Calculated properties

According to DFT-r2SCAN, hcp Gd in P63/mmc has a density of 7.71 g/cm³, a decomposition energy (negative if stable) of 0 meV atom⁻¹ and an atomization energy per atom of 4.02 eV/atom. When it is measured, the density is 7.898 g/cm³ (given as specific gravity) and the cohesive energy is 4.12 eV per atom (heat of atomization).
According to r²SCAN+rVV10, BiSnTe3 in R3m has a shear modulus of 10 GPa and a Young's modulus E of 27 GPa.
At the rev-vdW-DF2 level, tellurantimony (Sb2Te3) shows a density of 6.35 g/cm³ and a decomposition energy (negative if stable) of -31 meV atom⁻¹. Experiment gives it a density of 6.44 g/cm³ (298 K).
According to DFT-r2SCAN, orthorhombic Cu2ZnSiSe4 has a lattice thermal conductivity along the a axis at room temperature from the Boltzmann transport equation with r2SCAN of 4.98 W m⁻¹ K⁻¹, a lattice thermal conductivity along the b axis at room temperature (BTE, r2SCAN) of 4.22 W m⁻¹ K⁻¹, a κL along c at room temperature (r2SCAN-BTE) of 5.42 W m⁻¹ K⁻¹, a phonon mean free path at 50% cumulative lattice thermal conductivity at room temperature (BTE, r2SCAN) of 163.8 nm, a κL (avg., isotopically pure, 300 K, r2SCAN-BTE) of 4.92 W m⁻¹ K⁻¹ and a four-phonon scattering fraction for heat-carrying modes at room temperature from the Boltzmann transport equation with r2SCAN of 12.8 %.
At the DFT-HSE06 level, HoAl3(BO3)4 in R32 (remark: 4f moments left out) shows a magnetic moment per atom of 0.00 μB/atom.
At the DFT-r2SCAN level, AuAs2 in C2/c shows a magnetic moment per atom of 0.00 μB/atom.
At the DFT-r2SCAN level, a (30-31) slab of LaCo2Ga9 in P6/mmm (without spin polarization) shows a surface energy of 1.02 J m⁻².
At the a photodiode's simulation (drift-diffusion, with HSE06's gap and AMSET on r²SCAN's bands) level, Rb2GeS3 in C2/m shows a photodiode f_3dB of 0.12 GHz, a bandwidth × quantum efficiency of 0.00 GHz, a photocurrent density at saturation of 22.3 A/cm² and a quantum efficiency η at λ = 355 nm of 0.00 %.